monoclinic HfO2 (P2_1/c, monoclinic), Ta_i defect, charge -2, spin 1/2, about C1 symmetry, nucleus: Hf with 7 O at 2.09 to 2.26 Å, 2.86 Å from the atom with the most spin / DD-PBE0 on HSE06 geometries (remark: hardly checked against measurements for such a metal; this charge is never the stable one; the orbital term is left out, and may be large; the isotropic part lacks core polarization) / Hf-177 isotropic HFCC: -13.3 MHz / ¹⁷⁷Hf dipolar HFC A_dip (A∥ = A_iso + 2A_dip): -2.03 MHz